Within DFT (PBEsol), TiNbCo2 in Pmm2 (remark: doubtful: it includes the strain energy of another functional's geometry) is found to have a formation energy per atom of -0.24 eV per atom.
Within MACE-MPA-0 (machine-learned potential), GePb2C2Sn in P3m1 (remark: doubtful: it relaxed to a cell whose proportions differ from the given one's by over 8%) is found to have a V/N of 21.5 Å³ per atom.